According to r²SCAN ΔSCF on r²SCAN+rVV10 geometries, a surface Ga atom (bonded to 3 O, and to N of the adsorbate; 1.9 Å below the adsorbate-free surface's top heavy atom) beside intact adsorbed Ta(NMe2)5 on clean amorphous InGaZnO4 surface (coverage = 0.86/nm2) (remark: its lab check passed, but had no case like this; one small patch, and a learned potential made the glass; partly dissociated, with a bond stretched by over 18%; its calibration, in a metal, may not carry over; at best metastable, as a reacted form is lower; a bond of the surface opens) has a core-level Ga 2p3/2 binding energy (from the vacuum level of the adsorbate-free surface, calibrated to one measured line) of 1122.82 eV.